DFT results

compound & symmetry & method & remark & result \\
\hline
NaPSeS2 & P21 & r²SCAN & - & magnetization M 0.00 μB/atom \\
GaAlP2 & P63mc & r²SCANh & - & V/N 20.4 Å³/atom \\
CrVO$_3$ & R3c & r²SCAN+rVV10 & the magnetic order is undecided & magnetization M 0.20 μB/atom \\
Mn$_3$GeO$_5$ & P-31m & r²SCAN+U & - & V/N 14.5 Å³/atom \\